crystal	space group	case	functional	remark	result
amorphous Al2O3 surface bearing 7.2 OH groups per nm²	-	reaction O-H* + MoO2Cl2 → O-MoO2Cl* + HCl at a full inhibitor layer of dichlorodimethylsilane (bound by SiMe2Cl2 + H* → SiC2H6Cl* + HCl; 3.6 per nm²), less one molecule per cell,, 1.11 nm² periodic slab model	rev-vdW-DF2//r2SCAN+rVV10	not checked against measurements; one patch of a glass that a learned potential made; the slab has a lower form	ΔE‡ relative to the separated reactants 0.78 eV; transition-state energy relative to the adsorbed state 1.31 eV; ΔEr for forming the adsorbed products from the non-interacting reactants 0.48 eV; reaction energy from the separated reactants to the separated products 0.20 eV
amorphous In-Ga-Zn oxide (In:Ga:Zn = 5:1:3)	-	hydroxyl's O at an O vacancy holding two H (charge +2)	LAK on r2SCAN geometries	such values missed their lab check; a learned potential made the glass; some sites include a lasting rearrangement of the glass	¹⁷O C_Q magnitude (mean of 4 sites) 5.32 MHz; ¹⁷O NMR quadrupolar coupling magnitude abs(C_Q), lowest of 4 sites 4.74 MHz; ¹⁷O NMR quadrupolar coupling magnitude abs(C_Q), highest of 4 sites 6.24 MHz; variability (1 SD) in the magnitude of the ¹⁷O QCC (C_Q) across 4 sites 0.72 MHz
transition state of the gas-phase ligand exchange Pt(CH3)2(cod) + BH3 → PtH(CH3)(cod) + BH2CH3	-	singlet path; cod: 1,5-cyclooctadiene	ωB97X-D3(BJ)	-	imaginary-mode wavenumber (magnitude) 214 cm-1; Pt···B separation in the additional bonding contact between the reactants 2.52 Å; MBO(Pt–B) for the additional bond between reactants 1 and 2 0.21; overall charge on the first reactant's atoms by Hirshfeld (stockholder) partitioning 0.30 e
NH2/NH-terminated β-Si3N4(0001) (6.0 and 6.0 nm⁻², respectively)	-	reaction N-H* + SiH2Cl2 → N-SiHCl2* + H2 (first ligand exchange), computational cell spanning 1.50 nm^2	transition-state theory on HSE06-D3(BJ)//r2SCAN+rVV10 with a ωB97M-V cluster correction	r2SCAN+rVV10 missed its lab check on barriers; other bonds change too	log10(r/s⁻¹) per free site from the gas at 1 Torr and 100 °C -9.4; log10(r/s⁻¹) per free site from the gas at 1 Torr and 200 °C -7.3; log10(r/s⁻¹) per free site from the gas at 1 Torr and 300 °C -6.0; log10(r/s⁻¹) per free site from the gas at 1 Torr and 400 °C -5.0; base-10 log of the elementary-step rate constant, in s⁻¹, from the adsorbed initial state at 100 °C -5.6; base-10 log of the elementary-step rate constant, in s⁻¹, from the adsorbed initial state at 200 °C -1.9
ordered Ge0.25Si0.75	P-4m2, tetragonal	substitutional arsenic on the silicon site (AsSi), ordered alloy, 2g site coordinated by 2 Si and 2 Ge (mean distance 2.38 Å), growth conditions minimizing the formation energy, μ_As = -0.24 eV and μ_Si = 0 eV referenced to the elemental phases	r2SCAN with HSE06 band edges + a hydrogenic model with r2SCAN's band mass	not checked against measurements	defect formation energy of the 0 charge state for EF at the valence band edge 0.80 eV
gaseous Ge(vinyl)	-	name: vinylgermanium	ωB97X-D3(BJ)	-	Ge partial atomic charge (Hirshfeld) 0.15 e; Hirshfeld charge of the vinyl ligand -0.15 e; Hirshfeld spin on Ge 0.87; Hirshfeld-integrated spin density ρs on the ethenyl group 0.13
methylated amorphous SiO2 (a model of SiOCH), with 2.8 Si-CH3 and 1.4 OH per nm²	-	reaction O-H* + HBpin → O-B(pin)* + H2 (HBpin = pinacolborane), 1.45 nm² cell, gas at 10 Pa	transition-state theory on ωB97M-V//r2SCAN+rVV10	r2SCAN+rVV10 missed its lab check on sticking probabilities; one patch of a glass that a learned potential made; the slab may have a lower form	log10 of net reaction events per site per second at 150 °C, disregarding competing reactions -12.6; log10 of net reaction events per site per second at 250 °C, disregarding competing reactions -10.4; log10 of net reaction events per site per second at 350 °C, disregarding competing reactions -8.8; log10 of net reaction events per site per second at 450 °C, disregarding competing reactions -7.7
RuH(PF2)2* on Ru(0001)	-	-	optB88-vdW//rev-vdW-DF2	the same calculation in rev-vdW-DF2 missed its lab check; some starts fell apart, so it may be short-lived	formation energy w.r.t. Ru(s) + HF(g) + PH3(g) + H2(g) -4.95 eV
gaseous triethoxoaluminium (Al(OEt)3)	-	C atom (bonded to 3 H and C; one of 3 alike), isolated molecule	HSE06 ΔSCF on r2SCAN+rVV10 geometries	its lab check passed, but lacked some of these elements	C 1s ionization potential (IP, relative to vacuum, aligned to one experimental line) 290.52 eV; XPS chemical shift of C 1s vs. C bonded to 4 H in CH4(g) -0.32 eV
nickel monoaluminide	Pm-3m, cubic	free-standing (110) nanofilm (thickness 0.61 nm), 3 layers of atoms, upper face decorated with ordered hydrogen adatoms (8.6 nm⁻²), J ∥ [001], T = 300 K	RPBE on rescaled r2SCAN geometries	not checked against measurements	ballistic conductance per unit width for a Fermi level shift of -0.2 eV 7.99 G₀/nm; ballistic conductance per unit width for a Fermi level shift of -0.1 eV 8.09 G₀/nm; ballistic conductance per unit width for a Fermi level shift of +0.1 eV 6.99 G₀/nm; ballistic conductance per unit width for a Fermi level shift of +0.2 eV 6.41 G₀/nm
substitutional Co on Al sites at the θ-CuAl2 (101)[010] symmetric tilt boundary	-	GB solute coverage = 1.08 atoms nm⁻²	PBEsol + Landauer transport	the same calculation in r2SCAN missed its lab check on pure metals' clean boundaries; a lower structure of the clean boundary exists; what a magnetic solute adds depends strongly on the functional; the functionals differ on the solute's moment; may not be converged; its magnetic state is unsure	specific resistance for spin-up electrons 1.37 fΩ m²; RA of the spin-down channel alone 1.37 fΩ m²
an adlayer of TiCp on Al-terminated γ-TiAl(110)	-	1.37 nm² cell	RPBE//rev-vdW-DF2	not checked against measurements; at best metastable in rev-vdW-DF2; a forced packing, past saturation	average formation energy per adsorbate at a coverage of 5.8 nm⁻², relative to bulk Ti and gas-phase CH4 and H2 7.08 eV
amorphous InGaZnO4 (cooled at 3 K/ps)	-	O atom (bonded to 2 In and 2 Zn at 2.04 to 2.19 Å), defect-free, quenched sample 7	HSE06 on r2SCAN geometries	such values missed their lab check; a learned potential made the glass	¹⁷O NMR quadrupolar coupling parameter C_Q 1.42 MHz
elementary step *AlI + *H → *Al + *HI over Cu(111)	-	-	harmonic transition-state theory on optB88-vdW//rev-vdW-DF2	the same calculation in rev-vdW-DF2 missed its lab check on barriers; no saddle, and the path may rise further	lg(kf/s⁻¹) at 200 °C, site-normalised, unit coverages -4.5; lg(kf/s⁻¹) at 300 °C, site-normalised, unit coverages -1.0; lg(kf/s⁻¹) at 400 °C, site-normalised, unit coverages 1.4
SiHCl2* on TiSi2(131) (C54 phase, Si/Ti termination, cell with a < b < c)	-	-	optB88-vdW//rev-vdW-DF2	the same calculation in rev-vdW-DF2 missed its lab check; some starts fell apart, so it may be short-lived	formation energy referenced to gas-phase HCl, SiH4 and H2 -3.56 eV
gas-phase ion-pair formation e⁻ + nPrOH → CH2CH2OH⁺ (rearranged) + CH3⁻ + e⁻	-	parent molecule: 1-propanol	ωB97M-V//ωB97X-D3(BJ)	not checked against measurements	thermochemical threshold at 0 K 10.04 eV